First-principles data

perovskite-type KTaO3 in which sodium replaces 1 of the potassium atoms in 8 formula units, vanishing stress tensor
functional: HSE06 on r2SCAN+rVV10 geometries
remark: not checked against measurements
energy relative to 0.875 perovskite KTaO3 + 0.125 perovskite NaTaO3: 10.2 meV per formula unit